First-principles data

Formula; Case; Method; Remark; ⁷¹Ga NMR quadrupolar coupling parameter C_Q [MHz]
amorphous ternary oxide containing gallium and zinc in a mole ratio of 2 to 1; "Ga atom (bonded to 4 O; 3.74 Å from the defect) at an O vacancy holding one H (charge +1; as H on metal; the missing O was bonded to 2 Ga and 1 Zn; nearest metals Ga at 1.6 Å, Zn at 1.9 Å, Ga at 2.1 Å, Zn at 3.4 Å and Zn at 3.7 Å)"; HSE06 on r2SCAN geometries; "such values missed their lab check; a learned potential made the glass"; 13.2